{"formula": "a-InGaZnO4 model prepared by cooling at 270 K/ps", "case": "O atom (bonded to 3 In and 1 Ga at 1.93 to 2.31 Å), defect-free quenched configuration #8", "xc": "r2SCAN with semicore states", "remark": "such values missed their lab check; a learned potential made the glass", "C_Q(¹⁷O) [MHz]": -2.67}